Computed values

TM run on cubic IrRhSnZn (space group F4̄3m), (110) slab, film thickness 4.4 Å (remark: doubtful) finished: density of states within about 0.2 eV of the Fermi level = 0.668 states/eV per atom
DFT-HSE06 run on tetragonal Al₆TaV (space group P4/mmm), Ge-for-Al substitution (next to 8 Al and 4 V), doped with 8.33% germanium finished: density of states within about 0.4 eV of the Fermi level = 0.203 states/eV per atom
DFT-PBEsol run on triclinic Au₄C₆S₃Se₃ (space group P1) (remark: doubtful: the gap is so narrow that the bands may be inverted) finished: mean electron effective mass = 0.22 electron masses
optB88-vdW run on monoclinic HfSe₈SnTa₂ (space group P2/m), neutral interstitial Ta, 36-atom simulation cell finished: density of states within about 0.4 eV of the Fermi level = 0.308 states/eV per atom
DFT-HSE06 run on orthorhombic AsCu₃S₂Se₂ (space group Fmm2) finished: density of states within about 0.4 eV of the Fermi level = 0.018 states/eV per atom
DFT-PBEsol run on monoclinic Ge₃O₈Sn (space group C2/m), vanadium-for-Ge substitution (site 2 of 2), on 1 of 9 sublattice sites finished: substitution energy = -1.86 eV
DFT-PBEsol run on tetragonal AsPd₂Ru₂Sb (space group P4̄m2) finished: density of states within about 0.4 eV of the Fermi level = 0.561 states/eV per atom, shear modulus (Hill average) = 58.44 GPa, Young's modulus (Hill average) = 158.3 GPa, energy of mixing from RuPdSb and RuPdAs in the F-43m structure = 9.397 meV/atom, Poisson's ratio (Hill average) = 0.355, longitudinal speed of sound in a polycrystal = 5.086 km/s
vdW-DF-cx run on Au4Cu2Zn3, (001) film, about 12 Å thick (on the ordered crystal's own axes) finished: density of states within about 0.2 eV of the Fermi level = 0.260 states/eV per atom
r2SCAN+SOC run on rhombohedral C₂Hf₂N₃Zr₃ (space group R3m), F-for-C substitution (next to 3 Hf and 3 Zr), on 1 of 8 sublattice sites finished: density of states within about 0.4 eV of the Fermi level = 0.276 states/eV per atom
DFT-HSE06 run on orthorhombic InN₃ScY (space group Pmmn), (010) slab, film thickness 9.4 Å finished: calculated band gap = 2.27 eV
GAM run on NiPt₂W, (100) thin film, approximately 10 Å in thickness, {110}-oriented with respect to the parent tetragonal axes finished: work function = 5.07 eV
MACE-MPA-0 (machine-learned potential) run on trigonal CHfSbZr (space group P3̄m1), (112̄0) slab, film thickness 8.5 Å finished: surface energy = 1.67 J/m²
DFT-HSE06 run on tetragonal AlCo₂Ge (space group P4/mmm), In-for-Ge substitution, on 1 of 8 sublattice sites (remark: doubtful: the cells may be in different spin or electronic states, so their differences needn't come from the stated change) finished: density of states within about 0.4 eV of the Fermi level = 0.242 states/eV per atom
PET-OMat-S (machine-learned potential) run on tetragonal BaIrNiSi₂ (space group I4̄m2), Pt-for-Ni substitution, on 1 of 5 sublattice sites finished: substitution energy = -0.78 eV
DFT-r2SCAN run on tetragonal Hf₂Sb (space group I4/mmm), Bi-for-Sb substitution, on 1 of 16 sublattice sites finished: lattice constant a = 3.697 Å, lattice constant c = 9.546 Å, mean distance from the doped site to its 10 nearest neighbours = 3.101 Å, change in volume per atom = 0.334 %
DFT-PBEsol run on hexagonal CrGaMg₁₄ (space group P6̄m2), neutral H interstitial, 32-atom host supercell, chemical potentials taken from the elemental phases finished: formation energy = -0.15 eV
MS-PBEl run on trigonal BaPd₂SrZn₂ (space group P3̄m1), neutral Sr-on-Ba antisite, 24-atom host supercell, chemical potentials taken from the elemental phases (remark: doubtful: it includes the strain energy of another functional's geometry) finished: formation energy = -0.08 eV
DFT-r2SCAN run on monoclinic Ca₂Se₄SrY (space group P2/m) finished: lattice constant a = 7.282 Å, lattice constant b = 4.194 Å, lattice constant c = 7.326 Å
TM run on HfSe₃ (hafnium triselenide), neutral vacant Se site (4-fold site) in a sheet, 32-atom simulation cell (remark: doubtful) finished: work function = 5.29 eV
PBEsol+DMFT run on YMn2B2 (space group I4/mmm), Ga substituting for B, 1 in 10 finished: largest lasting moment of a d shell in the paramagnet = 1.431 μB, largest instantaneous moment of a d shell = 2.374 μB
DFT-r2SCAN run on Sr2HgP2 (space group Cmc21), Te substituting for P (8-fold site), 1 in 12 (remark: doubtful) finished: substitution energy = -0.21 eV
DFT-r2SCAN run on NiAs-type titanium monosulfide, C-for-S substitution, on 1 of 18 sublattice sites finished: substitution energy = 2.47 eV
DFT (LDA) run on monoclinic AlGa₂InO₆ (space group C2/c), (001) slab, film thickness 10.4 Å finished: ionization potential = 6.96 eV
mBEEF run on rhombohedral MoO₆Sr₃ (space group R3̄), La-for-Sr substitution, on 1 of 12 sublattice sites (remark: doubtful: it includes the strain energy of another functional's geometry) finished: substitution energy = -1.20 eV
DFT-PBEsol run on tetragonal Co₅Sb₅V₄ (space group I4̄), neutral vacant Co site (7-fold site), 28-atom simulation cell finished: calculated gap between filled and empty levels = 0.000 eV
DFT-HSE06 run on tetragonal BiTi₃ (space group I4/mcm), (101) slab, film thickness 11.8 Å (remark: doubtful: it includes the strain energy of another functional's geometry) finished: surface energy = 1.39 J/m²
rev-vdW-DF2 run on Ru3CuAl2 (space group P-3m1) finished: density of states within about 0.2 eV of the Fermi level = 1.058 states/eV per atom
SG4 run on NiAuSnSb, (11-20) film, about 10 Å thick (on the ordered crystal's own axes) finished: density of states within about 0.2 eV of the Fermi level = 0.530 states/eV per atom
DFT-r2SCAN run on tetragonal ZnTa₂O₆ (zinc tantalate) (space group P4₂/mnm), Na-for-Ta substitution, on 1 of 8 sublattice sites finished: substitution energy = 13.38 eV
DFT-r2SCAN run on tetragonal CuFeSb (space group P4/nmm), (100) slab, film thickness 3.8 Å finished: net magnetic moment = 1.06 μB per atom
DFT-r2SCAN run on monoclinic NbSe₄Y (space group C2/c) finished: formation energy = -1.30 eV per atom
DFT-HSE06 run on AlCu, (010) film, about 8 Å thick (on the ordered crystal's own axes), with Sn for the outermost Al finished: density of states within about 0.2 eV of the Fermi level = 0.197 states/eV per atom